β-NaS (P63/mmc), +1% biaxial strain in the (0001) plane
functional: DFT-PBE
me*: 0.54 m0

tetragonal SnCdCa2F8 (P4mm, #99)
functional: PET-MAD-S 1.6+D3(BJ) (machine-learned potential)
heat of formation: -3.18 eV atom⁻¹

rhombohedral BiPtSb (R3, #146), -1.5% biaxial strain parallel to (0001), zero out-of-plane strain
functional: DFT (r2SCAN)
mean nearest-neighbour distance: 2.694 Å
minimum first-shell coordination distance d_min of Sb: 2.645 Å
first-shell Sb bond distance (max.): 2.901 Å

TiTaMo2 (Imm2), +3% biaxial strain in the (100) plane, other dimensions held
functional: SevenNet-0 (machine-learned potential)
strain-induced change in total energy: 36.67 meV/atom
mean biaxial stress (tension positive): 11.11 GPa

niobium
functional: revPBE
bulk elastic modulus: 165 GPa
observed: bulk modulus 171 GPa (bcc)

orthorhombic Al3N2P (Imm2, #44)
functional: PET-OMat-S (machine-learned potential)
heat of formation: -0.99 eV atom⁻¹

cubic BiNbBaNaO6 (F-43m, #216), under 16 GPa
functional: CHGNet 0.3.0 (machine-learned potential)
atomic volume: 13.8 A^3/atom

monoclinic ordered Ga0.2Al0.8As (Cm, #8), -1% [001] uniaxial strain
functional: GFN1-xTB (tight binding)
strain-induced change in total energy: 0.665 meV/atom
uniaxial stress (+ tensile, − compressive): -0.961 GPa

monoclinic Zr3HfSi2Ge2 (Pm, #6)
functional: optB86b-vdW
heat of formation: -0.85 eV atom⁻¹

cubic CsPbBr3 (Pm-3m)
functional: GW (G0W0 from PBE)
calculated electronic band gap: 2.58 eV

orthorhombic Zr3N2O3 (Cmcm, #63), +1% uniaxial deformation along [001], cell otherwise fixed
functional: PBE0@PBE
calculated electronic band gap: 5.03 eV

orthorhombic Ga2Pt2TiSr (Imm2, #44)
functional: DFT-PBE
heat of formation: -0.64 eV atom⁻¹

cubic Al3BN4 (P-43m, #215), +2.4% isotropic strain within the (001) plane
functional: PET-OMat-S (machine-learned potential)
atomic volume: 9.6 A^3/atom

orthorhombic ZnCd2MgSe4 (Imm2, #44)
functional: PBE+D3(BJ)
heat of formation: -0.72 eV atom⁻¹

W3Ti5Si6Ge2 (Pmm2)
functional: DFT-PBEsol
a: 3.043 Å
lattice parameter b: 8.012 Å
lattice constant c: 9.687 Å
crystallographic density Dx: 7.767 g/cc
mean nearest-neighbour distance: 2.597 Å

K5CsS6 (Amm2)
functional: PET-OMAD-S (machine-learned potential)
bulk elastic modulus: 19 GPa